DFT results

According to LAK on r2SCAN geometries, an O vacancy holding one H (charge 0; with one electron trapped on metals) in amorphous InGaZnO4 of low density (4.75 g/cm³) (remark: not checked against measurements; a learned potential made the glass; such forms are almost never the stable ones; some sites may ionize in a larger cell) has a standard deviation σ of the entire electron paramagnetic resonance spectrum due to indium, gallium and hydrogen hyperfine splittings, mean of 12 sites of 489.4 mT, a standard deviation σ of the entire electron paramagnetic resonance spectrum due to indium, gallium and hydrogen hyperfine splittings, smallest of 12 sites of 72.3 mT, a highest root-mean-square width of the overall ESR hyperfine envelope from In, Ga and H nuclei among 12 sites of 813.0 mT and a 1σ spread over 12 sites in the rms width of the full EPR spectrum due to In, Ga and H hyperfine splittings of 264.6 mT.
According to HSE06 ΔSCF on r2SCAN+rVV10 geometries, an N atom (in H3N2Ru; bonded to 2 H, N and Ru) of the adsorbed product of the step O-Ru(C5H5)* + N2H4 → O-Ru(NHNH2)* + CpH (earlier: RuCp2 binds at O-H and loses Cp as CpH) on low-cristobalite SiO₂ (101) facet terminated by single silanols at 4.9/nm² (coverage 0.61 per nm²) (remark: not checked against measurements; the product may have lower forms) has a ΔBE(N 1s) vs. N bonded to 2 H and N in N₂H₄(g) of 1.42 eV.